We ran HSE06 on an Al_Y center in cubic yttrium(III) oxide (space group Ia-3) (charge +1, spin 1/2, on the Y site with 6 O at a mean 2.28 Å, about C1 symmetry, nucleus: Y with 6 O at 2.23 to 2.40 Å, 2.34 Å from the atom with the most spin) and found that its site spin magnetisation (Voronoi-cell integration) is -0.007 electrons, its PAW-sphere s spin population of the atom is -0.001 electrons, its p contribution to the site's PAW-sphere spin magnetisation is -0.005 electrons and its d-projected spin magnetization within the atom's PAW sphere is -0.007 electrons. When a Cr_Al center in alpha-aluminium oxide (space group R-3c) (charge +2, spin 1/2, about C1 symmetry, nucleus: Cr with 6 O at 1.68 to 1.98 Å, part of the defect and with the most spin) is calculated with r²SCAN on HSE06 geometries, the site spin magnetisation (Voronoi-cell integration) is 1.130 electrons. We ran PBEsol on HSE06 geometries on a Ta_Ti center in rutile titanium(IV) oxide (space group P4_2/mnm) (charge 0, spin 1/2, about C2v symmetry, nucleus: Ti with 6 O at 1.92 to 2.00 Å, 3.56 Å from the atom with the most spin, mean of 2 alike) (remark: the defect's images may have set the spin's place) and found that its site spin magnetisation (Voronoi-cell integration) is 0.026 electrons. When an Ag_Hf center in m-hafnium dioxide (charge +2, spin 1/2, about C1 symmetry, nucleus: Hf with 7 O at 2.02 to 2.24 Å, 2.15 Å from the atom with the most spin) is calculated with HSE06, the site spin magnetisation (Voronoi-cell integration) is -0.011 electrons, the PAW-sphere s spin population of the atom is -0.001 electrons, the p contribution to the site's PAW-sphere spin magnetisation is -0.001 electrons and the d-projected spin magnetization within the atom's PAW sphere is -0.011 electrons. When C_O–Ti_Hf in ordered Hf0.5Zr0.5O2 (space group Pc) (polar orthorhombic phase, Hf and Zr in alternate (001) planes, charge -1, spin 1/2, on the O site with 2 Hf and 1 Zr at a mean 2.11 Å, about C1 symmetry, nucleus: C with 1 Ti at 1.90 Å, 1 Hf at 2.25 Å and 1 Zr at 2.27 Å, part of the defect and with the most spin) is calculated with r²SCAN on HSE06 geometries (remark: this charge is never the stable one), the site spin magnetisation (Voronoi-cell integration) is 0.668 electrons. We ran r²SCAN on HSE06 geometries on an Au_Si center in β-carborundum (3C polytype, charge -1, spin 1, about C3v symmetry, nucleus: C with 4 Si at 1.87 to 1.89 Å, 4.82 Å from the atom with the most spin, mean of 3 alike) (remark: the ground state is unsure) and found that its site spin magnetisation (Voronoi-cell integration) is 0.019 electrons. We ran PBEsol on HSE06 geometries on Bi_Ge–C_Ge in germanium (at the measured lattice, charge 0, spin 1/2, about C3v symmetry, nucleus: Ge with 3 Ge at 2.43 Å and 1 Bi at 2.72 Å, 4.47 Å from the atom with the most spin, mean of 3 alike) and found that its site spin magnetisation (Voronoi-cell integration) is 0.059 electrons. When N on P's site next to O on P's site in zinc-blende GaP (space group F-43m) (charge 0, spin 1/2, about Cs symmetry, nucleus: Ga with 4 P at 2.36 Å, 3.89 Å from the atom with the most spin, mean of 2 alike) is calculated with HSE06, the site spin magnetisation (Voronoi-cell integration) is 0.019 electrons, the PAW-sphere s spin population of the atom is 0.005 electrons, the p contribution to the site's PAW-sphere spin magnetisation is 0.008 electrons and the d-projected spin magnetization within the atom's PAW sphere is 0.004 electrons. We ran r²SCAN on HSE06 geometries on B_C–Mg_C in carbon (space group Fd-3m) (charge +1, spin 1, about C3v symmetry, nucleus: C with 4 C at 1.53 to 1.54 Å, 3.74 Å from the atom with the most spin, mean of 6 alike) and found that its site spin magnetisation (Voronoi-cell integration) is 0.010 electrons. When In_Sn–N_O in rutile tin(IV) oxide (charge +3, spin 1/2, about C1 symmetry, nucleus: Sn with 6 O at 2.01 to 2.16 Å, 3.18 Å from the atom with the most spin) is calculated with DD-PBE0 on HSE06 geometries, the site spin magnetisation (Voronoi-cell integration) is 0.001 electrons. We ran r²SCAN on HSE06 geometries on Te on Si's site next to Te on Si's site in diamond cubic Si (space group Fd-3m) (charge +1, spin 1/2, about C3v symmetry, nucleus: Si with 3 Si at 2.33 to 2.34 Å and 1 Te at 2.57 Å, with the most spin, mean of 3 alike) (remark: probably depends on the cell's size) and found that its site spin magnetisation (Voronoi-cell integration) is 0.086 electrons. When As on Si's site next to Ga on Si's site in alpha-quartz SiO2 (space group P3221) (charge +1, spin 1/2, about C1 symmetry, nucleus: Si with 4 O at 1.60 to 1.63 Å, 3.85 Å from the atom with the most spin) is calculated with DD-PBE0 on HSE06 geometries (remark: HSE06, which gave the structure, may spread the hole too far), the site spin magnetisation (Voronoi-cell integration) is 0.000 electrons. We ran HSE06 on a Sb_N center in aluminium nitride (charge -1, spin 1/2, about Cs symmetry, nucleus: Al with 4 N at 1.86 to 1.90 Å, 4.92 Å from the atom with the most spin, mean of 2 alike) and found that its site spin magnetisation (Voronoi-cell integration) is 0.011 electrons, its PAW-sphere s spin population of the atom is 0.004 electrons, its p contribution to the site's PAW-sphere spin magnetisation is 0.003 electrons and its d-projected spin magnetization within the atom's PAW sphere is 0.001 electrons. When Mn on Ga's site next to Sn on Ga's site in wurtzite GaN (space group P63mc) (charge +1, spin 2, about C1 symmetry, nucleus: Mn with 4 N at 1.94 to 2.06 Å, part of the defect and with the most spin) is calculated with PBEsol on HSE06 geometries, the site spin magnetisation (Voronoi-cell integration) is 3.545 electrons. We ran PBEsol on HSE06 geometries on Hf_Si–Mg_Si in beta-trisilicon tetranitride (charge -1, spin 1/2, about Cs symmetry, nucleus: Si with 4 N at 1.64 to 1.77 Å, 3.43 Å from the atom with the most spin, mean of 2 alike) and found that its site spin magnetisation (Voronoi-cell integration) is 0.002 electrons. When F_O–Y_Zr in zircon-type ZrSiO4 (charge +1, spin 1/2, about C1 symmetry, nucleus: Y with 7 O at 2.15 to 2.62 Å and 1 F at 2.34 Å, part of the defect, 2.62 Å from the atom with the most spin) is calculated with HSE06, the site spin magnetisation (Voronoi-cell integration) is 0.001 electrons, the PAW-sphere s spin population of the atom is -0.001 electrons, the p contribution to the site's PAW-sphere spin magnetisation is 0.002 electrons and the f component of the site's PAW-sphere spin magnetisation is 0.001 electrons.